First-principles data

Formula; Symmetry; System; Method; Remark; Result
interstitially incorporated Co in amorphous Y2O3; -; averaged over the lowest-energy site in each cell; r²SCAN; "not checked against measurements; a learned potential made the glass; charge or spin leaves the guest in some cells"; E(0/1-) - E_VBM 3.66 eV
tantalum trialuminide (TaAl3); I4/mmm; D022, uniaxial [001] tension under a fixed hydrostatic pressure of 4 GPa, all other stress components relaxed, stress and strain taken as increments from the hydrostatic state; GGA-PBEsol; -; "true stress at 1% elongation 2.91 GPa; true stress at 2.5% elongation 7.04 GPa; true stress at 5% elongation 13.4 GPa; true stress at 7.5% elongation 18.9 GPa; true stress at 10% elongation 23.7 GPa; true stress at 12.5% elongation 27.6 GPa"
alpha-alumina; -; C–Si complex (C_Al–Si_Al), charge +1, spin 1/2, about C3 symmetry, nucleus: Al with 6 O at 1.88 to 1.96 Å, 2.76 Å from the atom with the most spin; HSE; -; "quadrupole coupling constant CQ(²⁷Al) 1.80 MHz; electric field gradient asymmetry parameter 0.00; local spin population from Voronoi analysis 0.011 electrons; l = 0 projected spin population in the atom's PAW sphere -0.001 electrons; d contribution to the site's PAW-sphere spin magnetisation 0.002 electrons"
gaseous SnFBr; -; name: bromofluorotin; binary-encounter-Bethe (BEB) theory on G0W0 levels//ωB97X-D3(BJ); not checked against measurements; electron energy at which the ionization cross section peaks 66 eV
a single Al adatom at a B step (with a triangular microfacet) of Re(0001); -; -; transition-state theory on r²SCAN+rVV10; this method missed its lab check on barriers; "rate constant k(25 °C) per path for hops along the step's lower edge 2e+06 s⁻¹; rate constant k(100 °C) per path for hops along the step's lower edge 3.6e+07 s⁻¹; rate constant k(250 °C) per path for hops along the step's lower edge 9.9e+08 s⁻¹; rate constant k(400 °C) per path for hops along the step's lower edge 6.2e+09 s⁻¹"
wurtzite AlN with Li on 4.17% of the cation sites and Hf on 8.33% of the cation sites; -; stress-free, one quasi-random Al42Hf4Li2N48 cell, lowest unconstrained path found for polarization reversal in 48 formula units; DFT-LDA; not checked against measurements; energy barrier for polarization reversal 73.3 meV per formula unit
Ga-Zn-O in the amorphous phase (Ga:Zn at. ratio 1:2); -; "O atom (neighbours Ga at 1.85 Å (which has 4 O), Ga at 1.91 Å (3 O), Zn at 1.94 Å (4 O); 3.21 Å from the defect) at an O vacancy (charge 0; the missing O was bonded to 3 Ga; nearest metals Ga at 1.4 Å, Ga at 1.7 Å, Ga at 2.4 Å, Zn at 3.4 Å and Zn at 3.7 Å)"; LAK ΔSCF on r²SCAN geometries; "not checked against measurements; a learned potential made the glass; includes a lasting rearrangement of the glass"; O 1s core-level binding energy shift relative to the O average in the defect-free film 0.04 eV
C; Fd-3m; Mg on C's site next to Sn on C's site, charge +2, spin 1, about C3v symmetry, nucleus: C with 4 C at 1.51 to 1.56 Å, 1.51 Å from the atom with the most spin, mean of 6 alike; PBEsol on HSE06 geometries; probably depends on the cell's size; "isotropic ¹³C hyperfine coupling constant -2.41 MHz; dipolar ¹³C hyperfine coupling constant T (A∥ = a_iso + 2T) 1.06 MHz; local spin population from Voronoi analysis 0.014 electrons"
Nb(110) (clean surface); -; ordered monolayer of the carboxylic acid C9H18O2 (R-COOH → RCOO* + ½ H2, R = octyl), coverage 3.72 molecules nm⁻², 2 per surface cell; optB88-vdW on rev-vdW-DF2 geometries; "not checked against measurements; a carboxylate has bent over, and binds through its carbon too"; average reaction energy per adsorbate (uncoated surface and gas as reference, negative = favourable) -4.13 eV
bare (100)-oriented germanium surface with asymmetric dimers in a primitive (2×2) pattern; -; "surface Ge atom (bonded to 3 Ge, and to Al of the adsorbate; 0.3 Å below the adsorbate-free surface's top heavy atom; one of 2 alike) beside the adsorbed product of the step AlMe2* → AlMe* + Me* (earlier: AlMe3 monomer dissociates at its bond to Me), surface coverage 0.78 nm⁻²"; r²SCAN ΔSCF on r²SCAN+rVV10 geometries; "its lab check passed, but had no case like this; a 3p hole stands in for the 3d one; the product may have lower forms"; "Ge 3d5/2 binding energy (referenced to the vacuum level of the adsorbate-free surface, calibrated to one measured line) 33.47 eV; Ge 3d5/2 binding energy shift relative to the substrate peak -0.33 eV; initial-state Ge 3d5/2 chemical shift referenced to the substrate signal -0.33 eV; Ge 3d5/2 core-level shift from the substrate line (final-state part only) 0.00 eV"
In-Zn-O in the amorphous phase (In:Zn at. ratio 5:1); -; "In atom (bonded to 5 O; to 6 O without the defect; 2.35 Å from the defect) at an O vacancy holding one H (charge +1; as H on metal; the missing O was bonded to 3 In; nearest metals In at 2.0 Å, In at 2.3 Å, In at 2.3 Å, Zn at 3.0 Å and In at 3.4 Å)"; HSE06 on r²SCAN geometries; "such values missed their lab check, which had only other elements; a learned potential made the glass"; ¹¹⁵In quadrupolar coupling constant C_Q -322 MHz
tungstenite (tungsten disulfide); P6_3/mmc; N–N complex (N_S–N_S), 2H polytype, at the measured lattice, charge 0, Cs symmetry, local vibrational mode: the 2nd highest of 8, shared by the defect's N and N; r²SCAN; -; "vibrational frequency in the harmonic approximation 613 1/cm; harmonic frequency with ¹⁵N substituted for ¹⁴N at both N atoms of the defect 593 1/cm"
In-Ga-O in the amorphous phase (In:Ga at. ratio 1:2); -; "H atom (of a hydroxyl; nearest O at 0.984 and 1.84 Å; its O has In at 2.22 Å (which has 6 O), In at 2.24 Å (7 O), In at 2.35 Å (6 O)) at interstitial H (charge +1; as a hydroxyl; nearest metals Ga at 2.4 Å, In at 2.6 Å, In at 2.7 Å, In at 2.9 Å and Ga at 3.1 Å)"; r²SCAN; "such values missed their lab check, which had only other elements; a learned potential made the glass"; "²H quadrupole coupling C_Q (eQV_zz/h) 0.233 MHz; quadrupolar asymmetry parameter ηQ 0.05"
Be-alloyed rock-salt MgO containing 12 Be in place of Mg per 16 formula units; -; most stable configuration found, cell and ions fully relaxed, C2/m symmetry; r²SCAN+rVV10; "not checked against measurements; the rock-salt cell is probably only metastable; the structure is a saddle, not a minimum"; "ECN of Mg 5.8; maximum displacement of magnesium atoms from their ideal sites 0.12 angstrom; maximum displacement of oxygen atoms from their ideal sites 0.28 angstrom"
originally bare monoclinic HfO2(-111) to which HBr has been added at 0.8 per nm²; -; recoil ejection of Br from the surface, outermost surface Br, 3-fold coordinated to Hf, one run after a 5.594 eV kick straight out along the normal, lateral cell area 1.31 nm², 0 K; r²SCAN molecular dynamics; -; "largest force drawing Br back toward the surface 1.54 eV/Å; upward displacement of the Br atom at maximum force 0.69 angstrom; emission angle with respect to the normal at the moment the bromine escapes the surface 2 °; lateral KE of the ejected Br as it comes clear 0.00 eV; slab kinetic energy at the moment of Br escape 0.11 eV; displacement of the most displaced slab atom as the bromine atom clears the surface 0.47 angstrom"
oxygen interstitial defect in amorphous In-Ga-Zn oxide of metal composition In:Ga:Zn = 3:1:2; -; site hosting a peroxide anion at net defect charge 0, cation–O distances 1.86 Å (Ga) and 2.27 Å (In) for one atom, 2.02 Å (Zn) and 2.32 Å (In) for the other; r²SCAN; "a learned potential made the glass; not checked against measurements, and a related check on crystals missed; the RPA puts such levels lower in energy; one site in one model"; E_CBM - E(0/2-) 0.46 eV
CuAu-I ordered InGaAs2; P-4m2; S–H complex (S_As–H_i), In and Ga in alternate (001) planes (the real alloy is mostly random), charge 0, Cs symmetry, local vibrational mode: the 2nd highest of 5, a bend or wag of H across its bond to Ga; r²SCAN; -; "KE(defect H)/KE(mode) 0.99; polar angle θ of the displacement relative to c (defect H) 90 °"
interstitial O near the interfaces of the HfO2/SiO2 stack on Si(110); -; 4.1 Å into the amorphous HfO2 from interface 3, the second interface of SiO2 with HfO2, bonded to 2 Hf + 1 O at charge 0, bonded to 3 Hf at charge -2; TASK; "one site in one model; shallow levels aren't counted; the defect moves or rebonds away from this site; its depth differs with its charge"; Fermi-level-independent charge state within the band gap of Si -2 e
a shorted capacitor of wurtzite Al0.67Sc0.33N (0001) on Pt(111) and under W(110); -; 8 cation planes thick, ordered alloy with zigzag chains of the rarer cation, fcc Pt and bcc W strained to fit the film, abrupt single-domain model, polarized toward the top interface, planes counted from the interface that the polarization points away from; r²SCAN+rVV10; "not checked against measurements; an electrode reconstructed"; "cation ⟨q_Bader⟩ in cation layer 7 2.22 e; cation ⟨q_Bader⟩ in cation layer 8 2.10 e"
the gas-phase dissociative ionization e⁻ + Ti(NMe2) → Ti + NMe2⁺ (rearranged) + 2 e⁻; -; -; ωB97M-V//ωB97X-D3(BJ); "not checked against measurements; a ground state's spin is unsure"; thermochemical threshold Eth(0 K) 8.44 eV
a-In–Ga–Zn–O with cation ratio In:Ga:Zn = 3:2:1; -; In atom (bonded to 5 O at 2.05 to 2.22 Å), sample 4, generated by quenching, no defect introduced; r²SCAN with semicore states; "such values missed their lab check, which had only other elements; a learned potential made the glass"; ¹¹⁵In quadrupolar coupling constant C_Q 252 MHz
Pd/anatase TiO2(101) (single adatom, bare surface); -; -; GGA-PBEsol; the same calculation in r2SCAN+rVV10 missed its lab check on barriers; "hopping barrier along the easiest diffusion direction 0.594 eV; surface migration energy by the hopping mechanism, second easiest direction 0.673 eV"
β-ZrF4(100) with one added ZrF4 unit; -; reaction Zr* + 4 F* + 4 SiI4(g) → ZrI4(g) + 4 SiFI3(g) at the added Zr atom (originally bonded to 6 F), surface unit cell of 1.54 nm²; rev-vdW-DF2//r²SCAN+rVV10; r2SCAN+rVV10 missed its lab check on which materials etch; energy of the overall reaction per atom removed 0.65 eV
Mn-on-Si substitution at the tetragonal-MoSi2(110)/3C-SiC(111) coincidence interface, Si-terminated on the SiC side; -; one impurity atom per 0.71 nm², near-coincidence match of 4:9 surface cells, in-plane rotation 0.1°, misfit accommodated by straining SiC -2% and -2.3%; RPBE; "the same calculation in r2SCAN missed its lab check; an idealized interface, with no sites tried inside the SiC; includes a transfer of charge that parted faces wouldn't have"; change in Griffith work of interfacial separation per solute atom (Rice-Wang, negative if embrittling), solute on the SiC fracture surface 0.49 eV
4H-SiC; P63mc; Nb on Si's site, 4H polytype, charge 0, spin 1/2, on the quasi-cubic site of Si, about C1 symmetry, nucleus: Nb with 4 C at 2.02 to 2.12 Å, part of the defect and with the most spin; HSE; "not checked against measurements; not fully relaxed"; "⁹³Nb quadrupolar coupling constant (CQ) -55.3 MHz; electric field gradient asymmetry parameter 0.61"
quartz (silica); P3_221; As–Ga complex (As_Si–Ga_Si), charge -1, spin 1/2, about C1 symmetry, nucleus: Ga with 4 O at 1.80 to 1.82 Å, part of the defect, 3.25 Å from the atom with the most spin; DD-PBE0 on HSE06 geometries; this charge is never the stable one; "⁶⁹Ga quadrupole coupling constant 6.95 MHz; local spin population from Voronoi analysis 0.006 electrons"
third transition state in the aqueous cleavage of the Si-H bond of SiH(SiH3)F-H (a cluster model of silicon) by OH⁻; -; "3 further explicit waters, etchant at 1 mol/L, associative path; at this point: H transfer"; ωB97M-V/SMD//B3LYP-D4; -; "q_IAO(central Si) 1.27 e; IAO partial charge of the leaving hydrogen atom -0.46 e"
Hf/N-terminated HfN(100) with adsorbed CO; -; -; RPBE//rev-vdW-DF2; the same calculation in rev-vdW-DF2 missed its lab check; "energy of adsorption (negative = exothermic) -0.84 eV; formation energy referenced to gas-phase CH4, H2O and H2 1.88 eV"
aluminum arsenide (AlAs); F-43m; uniaxial strain ⊥ (110), zero transverse strain; r²SCAN; -; length of the most stretched Al–As bond at 33% tensile strain 3.010 angstrom
amorphous Al2O3/amorphous InGaZnO4 heterostructure; -; "Al atom (bonded to 4 O at 1.76 to 1.86 Å and 1 F at 1.91 Å; bonded to the added F; 0.2 Å into the amorphous InGaZnO4 from the interface) at an O vacancy with added F (charge +1; 0.7 Å into the amorphous Al2O3 from the interface) in a stack"; HSE06 ΔSCF; "atoms' shifts narrowly missed their lab check; one small model of the interface; includes a wider rearrangement of the stack; the frozen core made Al's shifts 12% off in test molecules; the band offset between the layers probably has the wrong sign"; Al 2p chemical shift from the average binding energy in the bulk-like region of the amorphous Al2O3 in the absence of the defect 0.09 eV
the gas-phase ion-pair formation e⁻ + AsMe2(NEtMe) → AsMe(NEtMe)⁺ + CH3⁻ + e⁻; -; -; PBE0-D3(BJ)//ωB97X-D3(BJ); not checked against measurements; thermochemical threshold Eth(0 K) 8.91 eV
amorphous In-Ga-Zn oxide (In:Ga:Zn = 5:1:6); -; "O atom (bonded to 2 In and 2 Zn; 3.59 Å from the defect) (the higher in shift of 2 such) at interstitial H (charge -1; as a hydroxyl; nearest metals Zn at 2.3 Å, Zn at 2.4 Å, Zn at 2.5 Å, In at 2.5 Å and Zn at 2.8 Å)"; r²SCAN; "not checked against measurements; a learned potential made the glass; it may ionize in a larger cell; metals trap two of the electrons, and in HSE06 such forms are almost never as stable as charge +1; without the cell's charged background, about 0.2 eV higher per unit of positive charge; with the core hole its sign may differ"; "initial-state O 1s core-level shift (CLS) from the mean O binding energy in the defect-free film -0.10 eV; O 1s binding energy shift without final-state effects, relative to the same atom in the absence of the defect 0.01 eV"